Computed values

gas-phase dissociative ionization e⁻ + Ru(allyl)Cl(CO)3 → Ru(allyl)Cl(CO)2⁺ + CO + 2 e⁻ by r²SCAN-D4//ωB97X-D3(BJ) (remark: not checked against measurements) => thermochemical threshold at 0 K 9.79 eV
the gas-phase dissociative ionization e⁻ + SbHMe → SbH + CH3⁺ + 2 e⁻ by ωB97M-V//ωB97X-D3(BJ) (remark: not checked against measurements) => thermochemical threshold at 0 K 11.97 eV
electron-impact cracking of NbCl₅(AsH₃) gas to NbCl₅⁺ + AsH₃ + 2e⁻ by r²SCAN-D4//ωB97X-D3(BJ) (remark: not checked against measurements) => thermochemical threshold at 0 K 10.37 eV
electron-impact cracking of WF₅(OH) gas to WF₅⁺ + OH + 2e⁻ by ωB97M-V//ωB97X-D3(BJ) (remark: not checked against measurements) => thermochemical threshold at 0 K 13.17 eV
gas-phase dissociative electron attachment e⁻ + Te(iPr)F → TeF + iPr⁻ by CCSD(T)//ωB97X-D3(BJ) (remark: not checked against measurements) => thermochemical threshold at 0 K 2.41 eV
reaction Sn(SiCl₃)Cl₃(g) + e⁻ → SnCl₃⁻(g) + SiCl₃⁺(g) + e⁻ by r²SCAN-D4//ωB97X-D3(BJ) (remark: not checked against measurements) => thermochemical threshold at 0 K 6.35 eV
the gas-phase dissociative electron attachment e⁻ + La(CF3)2 → La(CF3) + CF3⁻ by ωB97M-V//ωB97X-D3(BJ) (remark: not checked against measurements; spin-contaminated; the neutral has a lower form) => thermochemical threshold at 0 K 1.65 eV
gas-phase dissociative electron attachment e⁻ + IrMe(CO)2 → Ir(CO)2⁻ + CH3 by ωB97M-V//ωB97X-D3(BJ) (remark: not checked against measurements; unsure, as CCSD(T) disagrees) => thermochemical threshold at 0 K 0.62 eV
gas-phase dissociative electron attachment e⁻ + BMe2(NMe2) → BMe(NMe2)⁻ + CH3 by B2GP-PLYP-D3(BJ)//ωB97X-D3(BJ) (remark: not checked against measurements) => thermochemical threshold at 0 K 4.43 eV
the gas-phase dissociative ionization e⁻ + RhCp(NMe3) → RhCp⁺ + NMe3 + 2 e⁻ by B2GP-PLYP-D3(BJ)//ωB97X-D3(BJ) (remark: not checked against measurements) => thermochemical threshold at 0 K 7.69 eV
gas-phase dissociative ionization e⁻ + AlH(OEt) → Al(OEt)⁺ + H + 2 e⁻ by ωB97M-V//ωB97X-D3(BJ) (remark: not checked against measurements) => thermochemical threshold at 0 K 10.03 eV
gas-phase dissociative ionization e⁻ + EtCOMe → CH3CH2CO + CH3⁺ + 2 e⁻, parent molecule: 2-butanone by r²SCAN-D4//ωB97X-D3(BJ) => thermochemical threshold at 0 K 13.45 eV
gas-phase dissociative ionization e⁻ + AlHEt → AlEt + H⁺ + 2 e⁻ by ωB97M-V//ωB97X-D3(BJ) (remark: not checked against measurements) => thermochemical threshold at 0 K 15.34 eV
the gas-phase dissociative ionization e⁻ + HfF2(NH2) → HfF(NH2) + F⁺ + 2 e⁻ by PBE0-D3(BJ)//ωB97X-D3(BJ) (remark: not checked against measurements; the spin-orbit correction may lower a closed shell slightly too much) => thermochemical threshold at 0 K 24.21 eV
gas-phase DEA reaction OsI₂ + e⁻ → OsI⁻ + I by CCSD(T)//ωB97X-D3(BJ) (remark: not checked against measurements; includes a large, rough spin-orbit shift) => thermochemical threshold at 0 K 0.97 eV
Cl⁻ + GaH₂⁺ ion-pair channel of gas-phase GaH₂Cl under electron impact by CCSD(T)//ωB97X-D3(BJ) (remark: not checked against measurements) => thermochemical threshold at 0 K 8.04 eV